Arsenic at the oxygen position (site 1 of 2) in paramelaconite (Cu4O3) (1 in 12) was studied in GGA-PBEsol (remark: doubtful: it relaxed to a cell whose proportions differ from the given one's by over 8%), where its density of states within about 0.4 eV of the Fermi energy equals 0.377 states/eV per atom, its net spin magnetic moment per cell equals 0.000 Bohr magnetons and its maximum local spin moment equals 0.000 Bohr magnetons.

Within r²SCAN, lithium at the iron position in α-FeSi2 (1 in 8) is found to have a lattice parameter a of 2.678 Å, a cell parameter along the c axis of 5.143 Å, a mean distance between the dopant and its 8 nearest neighbours of 2.367 Å and a volume change per atom of 0.596 %.

The (101) surface of Mg2Zr2Zn (I4/mmm) (9.3 Å film) was studied in r2SCAN+D3(BJ), where its density of states within about 0.2 eV of the Fermi energy equals 0.893 states/eV per atom.

HfZrCSi (P4/mmm, tetragonal) was studied in GGA-PBEsol, where its bulk modulus B equals 161 GPa.

GaAlNSb (Cc, monoclinic) was studied in HISS+SOC, where its calculated minimum direct energy gap equals 1.912 eV.

Sb substituting for As in Be2Si2P3As (C2) (1 in 6) was studied in GGA-PBEsol, where its energy of substitution equals 0.99 eV.

Cadmium at the tin position in RhSn2 (I4/mcm, tetragonal) (1 in 16) was studied in LDA, where its density of states within about 0.4 eV of the Fermi energy equals 0.432 states/eV per atom.

Hf5Zr3S4 (Cm, monoclinic) was studied in PET-OMat-S (machine-learned potential), where its atomic volume equals 19.8 Å^3/atom.

Within HSE, Ta substituting for Re in Ca3ReO6 (P21/c) (1 in 4) is found to have a net spin magnetic moment per cell of 2 Bohr magnetons and a maximum local spin moment of 0.519 Bohr magnetons.

Within MS1, the HfO2(100) surface (Pmn21, orthorhombic) (6.8 Å film) (remark: doubtful: it includes the strain energy of another functional's geometry) is found to have a surface energy γ of 1.53 J/m2.

Ag2Cu3 (P4/nmm, tetragonal) was studied in EAM (force field) (remark: doubtful: it relaxed to a cell whose proportions differ from the given one's by over 8%), where its lowest zone-center optical phonon frequency (negative if imaginary) equals 45.76 cm-1.

the cotunnite-type EuCl2(010) surface (6.6 Å film) was studied in GGA-PBEsol, where its maximum local spin moment equals 6.872 Bohr magnetons.

Within LDA, a neutral missing oxygen atom (site 2 of 2) in TiVO3 (R32, rhombohedral) (40-atom cell) is found to have a net spin magnetic moment per cell of 0.000 Bohr magnetons and a maximum local spin moment of 2.216 Bohr magnetons.

the Mg3TiRh4(10-10) surface (R-3m, rhombohedral) (5.0 Å film) was studied in HSE (remark: doubtful: it includes the strain energy of another functional's geometry), where its surface energy γ equals 2.02 J/m2.

Within r²SCAN, a neutral Ga-on-Pd antisite in PdNi3Ga3Al (R3) (32-atom cell) is found to have an average outward breathing displacement of the defect's nearest neighbours of -0.003 Å and a max. displacement of host atoms of 0.104 Å.

the Na2BaSiSe4(100) surface (I-42m, tetragonal) (11.1 Å film) was studied in r2SCAN+SOC (remark: doubtful: it includes the strain energy of another functional's geometry), where its surface energy γ equals 0.35 J/m2.

Nitrogen at the carbon position in HfZrCS (P-6m2, hexagonal) (1 in 8) was studied in r2SCAN+SOC, where its energy of substitution equals -0.98 eV.

Within HISS, the (010) surface of La2Mn2CGe2 (C2/m) (8.2 Å film) is found to have a calculated bandgap energy of 0.00 eV.

Within r²SCAN, MnPd3PtZn3 (Pmmm, orthorhombic) is found to have a density of 11.17 g/cm3, an average nearest-neighbor distance of 2.651 Å, a lattice parameter a of 3.428 Å, a unit-cell parameter b of 4.079 Å, a cell parameter along the c axis of 8.138 Å and an average distance from Pd to its 12 nearest neighbors of 2.733 Å.

Within GGA-PBEsol, Heusler TaCo2Ga is found to have a lattice parameter a of 5.879 Å, a density of 12.05 g/cm3, an average nearest-neighbor distance of 2.546 Å and a minimum nearest-neighbour distance of 2.546 Å. When TaCo2Ga (Fm-3m) is measured, a = 5.923 Å (Cu2MnAl type).

Within HISS, Ni4Zn (R-3m, rhombohedral) (remark: doubtful: the cells may be in different spin or electronic states, so their differences needn't come from the stated change) is found to have a net magnetic moment μ of 0.75 μB per atom.

Within LDA, Sc2Al (P63/mmc, hexagonal) is found to have a density of states within about 0.4 eV of the Fermi energy of 1.175 states/eV per atom.

A neutral missing phosphorus atom (site 2 of 2) in In8N3P2As3 (Pm, monoclinic) (32-atom cell, from the pure elements) was studied in r2SCAN+D3(BJ)-ATM (remark: doubtful), where its E_form equals 1.55 eV.

the VO(001) surface (P4/nmm, tetragonal) (4.5 Å film) was studied in PBEsol+DMFT, where its largest long-lived d-shell local moment in the paramagnetic state equals 2.831 Bohr magnetons and its largest instantaneous d-shell magnetic moment equals 2.930 Bohr magnetons.

U2Ir2Sn (P4/mbm, tetragonal) was studied in rVV10, where its calculated bandgap energy equals 0.00 eV.

Ca2PdAl3 (P63/mmc, hexagonal) was studied in r2SCAN+SOC (remark: doubtful: it includes the strain energy of another functional's geometry), where its ΔE_f equals -0.60 eV atom⁻¹.

A (10-10)-oriented film of CrPdP (about 11 Å thick) was studied in GGA-PBEsol, where its density of states within about 0.2 eV of the Fermi energy equals 0.439 states/eV per atom, its spin polarisation in the vicinity of the Fermi level equals 52.84 % and its maximum local spin moment equals 3.171 Bohr magnetons.

Within HSE, In5Ga2As2Sb5 (R3m, rhombohedral) is found to have a density of states within about 0.4 eV of the Fermi energy of 0.047 states/eV per atom.

Within HSE, the (100) surface of Na3GaI4 (I4/mmm) (9.6 Å film) is found to have a calculated bandgap energy of 3.15 eV.

monazite-type LaAsO4 (P21/c, monoclinic) was studied in BEEF-vdW (remark: doubtful: it includes the strain energy of another functional's geometry), where its ΔE_f equals -2.41 eV atom⁻¹. As measured, it has a formation enthalpy of -1556.9 kJ/mol (298 K).

Within r2SCAN+rVV10, a two-dimensional (2D) nanosheet of 1T-CoSe2 (1 layer) is found to have a ΔE_f of -0.19 eV atom⁻¹.

Within MACE-MPA-0+D3(BJ) (machine-learned potential), Sr4CaO5 (I4/m, tetragonal) is found to have a modulus of rigidity (Hill average) of 63.36 GPa, a Young's modulus (Voigt–Reuss–Hill average) of 155.0 GPa, a C11 of 185.0 GPa, a C12 of 50.55 GPa, a C13 of 44.66 GPa and a C33 of 189.8 GPa.